Calculated properties

Q: What does GGA-PBEsol give for a (10-10)-oriented surface of RuCu (R-3m, No. 166) (5.3 Å thin film)?
A: The mean nearest-neighbor separation is 2.495 Å, the film thickness t from the outermost nuclear positions is 4.298 Å and the shortest nearest-neighbor distance is 2.446 Å.

Task: estimate the GGA-PBE result for the (110) surface of LiBiI4 (Imma) (9.4 Å film).
Answer: mean nearest-neighbor separation 2.940 Å, film thickness t from the outermost nuclear positions 7.248 Å and shortest nearest-neighbor distance 2.824 Å

Q: What does GGA-PBEsol give for a (0001)-oriented surface of β-germanium nitride (4.6 Å thin film)?
A: The mean nearest-neighbor separation is 1.788 Å, the film thickness t from the outermost nuclear positions is 3.851 Å and the shortest nearest-neighbor distance is 1.730 Å.

Q: What does GGA-PBE give for the (111) surface of W (Im-3m) (7.4 Å film)?
A: The mean nearest-neighbor separation is 2.608 Å, the film thickness t from the outermost nuclear positions is 5.930 Å and the shortest nearest-neighbor distance is 2.536 Å.

Task: estimate the GGA-PBE result for a (111)-oriented surface of cubic palladium diselenide (10.9 Å thin film).
Answer: mean nearest-neighbor separation 2.532 Å, film thickness t from the outermost nuclear positions 9.192 Å and shortest nearest-neighbor distance 2.487 Å

Task: estimate the r²SCAN result for a (11-20)-oriented surface of InAl2As3 (P3m1, No. 156) (8.2 Å thin film).
Answer: mean nearest-neighbor separation 2.464 Å, film thickness t from the outermost nuclear positions 7.071 Å and shortest nearest-neighbor distance 2.415 Å

Task: estimate the GGA-PBEsol result for the (10-11) surface of PtTe (R-3m) (13.5 Å film).
Answer: mean nearest-neighbor separation 2.567 Å, film thickness t from the outermost nuclear positions 13.99 Å and shortest nearest-neighbor distance 2.555 Å

Task: estimate the GGA-PBE result for a (11-20)-oriented surface of AgAl (P-6m2, No. 187) (10.4 Å thin film).
Answer: mean nearest-neighbor separation 2.720 Å, film thickness t from the outermost nuclear positions 8.637 Å and shortest nearest-neighbor distance 2.663 Å

Q: What does GGA-PBE give for a (100)-oriented surface of Co3PdGe4 (C2/m, No. 12) (17.3 Å thin film)?
A: The mean nearest-neighbor separation is 2.411 Å, the film thickness t from the outermost nuclear positions is 16.15 Å and the shortest nearest-neighbor distance is 2.280 Å.

Task: estimate the GGA-PBE result for a (11-20)-oriented surface of CSi3 (P3m1, No. 156) (5.1 Å thin film).
Answer: mean nearest-neighbor separation 1.979 Å, film thickness t from the outermost nuclear positions 4.379 Å and shortest nearest-neighbor distance 1.804 Å

Q: What does GGA-PBE give for a (010)-oriented surface of ordered AlAs0.75Sb0.25 (Cm, No. 8) (6.2 Å thin film)?
A: The mean nearest-neighbor separation is 2.494 Å, the film thickness t from the outermost nuclear positions is 4.919 Å and the shortest nearest-neighbor distance is 2.443 Å.

Q: What does GGA-PBEsol give for the (010) surface of FeB-type YNi (Pnma) (4.1 Å film)?
A: The mean nearest-neighbor separation is 2.457 Å, the film thickness t from the outermost nuclear positions is 2.097 Å and the shortest nearest-neighbor distance is 2.291 Å.